First-principles data

Within PBEsol, AuAlS2 [R-3m] is found to have a total (electronic + ionic) dielectric constant of 10.7.

C2 N4 Si1 [Pn-3m] was studied in HSE06+BSE, where its E_b^exc of the direct-exciton ground state equals 2.045 eV, its optical gap (lowest bright exciton) equals 4.218 eV and its index of refraction at 589 nm (excitons included) equals 1.738.

Within r2SCAN, Ba2 F1 In1 O3 [P4/nmm] is found to have a formation energy per atom of -2.81 eV atom⁻¹.

Within r2SCAN, ordered In0.5Al0.5P0.5Sb0.5 [Pmm2] (fixed InGaPSb cell) (remark: without LO-TO splitting) is found to have an ω_max(Γ) of 383 1/cm.

Within PET-MAD-S 1.6+D3(BJ) (machine-learned potential), monoclinic AlNbO4 (under biaxial strain of +1% in the (001) plane) is found to have a strain energy E_s of 2.797 meV per atom and an average in-plane stress (σ_xx + σ_yy)/2 (tensile > 0) of 3.769 GPa.

Within BEEF-vdW, Al2 As1 B2 P3 [P3m1] (remark: without LO-TO splitting) is found to have an ω_max(Γ) of 712 1/cm.

Within r2SCAN, Ta3InB [Pm-3m] is found to have a formation energy per atom of -0.01 eV atom⁻¹.

Sr2K2NiO2S2 [I4/mmm] (on the lattice of Sr2K2NiO2Se2) was studied in PBEsol, where its calculated bandgap equals 0.00 eV.

Hg3ZnSeSTe2 [Amm2] was studied in PET-MAD-S 1.6+D3(BJ) (machine-learned potential), where its formation energy per atom equals -0.32 eV atom⁻¹.

Within r2SCAN, SrMgZnAl2 [I-4m2] is found to have a ρλ figure of merit for c-axis transport of 11.55 10⁻¹⁶ Ω m².

Within PBEsol, Pd1 Sb1 Ta6 [Pm-3] (remark: without LO-TO splitting) is found to have an ω_max(Γ) of 209 1/cm.

Within MACE-MPA-0 (machine-learned potential), Ga2 Ge1 Ru2 [P-3m1] is found to have a formation energy per atom of -0.22 eV atom⁻¹.